Sr5Cd3Sb3F7 [P3] by HSE06 with spin-orbit coupling where it matters, at 300 K → valence-band DOS effective mass m_d* from HSE06 0.63 m_0